Compound & Symmetry & Case & Theory & Distance between the Mo-S neighbours that the load stretches most (at 0% shear strain) [Å] & Distance between the Mo-S neighbours that the load stretches most (at 1.4% shear strain) [Å] & Distance between the Mo-S neighbours that the load stretches most (at 3.5% shear strain) [Å] & Distance between the Mo-S neighbours that the load stretches most (at 7% shear strain) [Å] & Distance between the Mo-S neighbours that the load stretches most (at 10.5% shear strain) [Å] & Distance between the Mo-S neighbours that the load stretches most (at 14% shear strain) [Å] \\
\hline
molybdenum(IV) sulfide (MoS2) & P63/mmc, #194 & polytype 2H, shear plane (10-10), shear direction [-12-10], other σij = 0 & r2SCAN+rVV10 & 2.404 & 2.409 & 2.418 & 2.433 & 2.447 & 2.461 \\